Simulation summary

Compound  Symmetry  Case  experiment  Functional  Calculated band gap [eV]
rock-salt cadmium monosulfide  Fm-3m, #225  +2% (111) biaxial strain  unstrained CdS (P63mc): band gap 2.4 eV (295 K)  SCAN0  2.1
Rh5Pd  P4/mmm  -  -  HSE12s+SOC  0.0
rhombohedral Ir4Sb4Se3S  R3, #146  cell parameters taken from Ir4Bi4Se3S  -  WC  1.0
cubic Pt2Al  Fm-3m, #225  cell parameters taken from Au2Al  -  DFT (PBEsol)  0.0